First-principles data

According to detailed balance with unit sticking on rev-vdW-DF2, HN(CH3)2 adsorbed on Si-terminated tetragonal WSi2(112) (remark: this method missed its lab check on binding energies) has a log10 of the desorption rate constant in s⁻¹ at 200 °C of 2.7, a log10 of the desorption rate constant in s⁻¹ at 300 °C of 5.1 and a log10 of the desorption rate constant in s⁻¹ at 400 °C of 6.8.